First-principles data

crystal	functional	remark	300 K min. thermal conductivity (Cahill-Pohl) [W/mK]	Cahill–Pohl κ$_{min}$(T → ∞) [W/mK]	longitudinal acoustic (LA) sound velocity v$_{LA}$ [km/s]	S-wave velocity [km/s]
amorphous Zn53Sn47 oxide	r2SCAN+rVV10	a learned potential made the glass	0.98	1.1	5.27	2.67
amorphous Hf55Ta45 oxide	r2SCAN+rVV10	a learned potential made the glass	0.83	0.91	4.36	2.29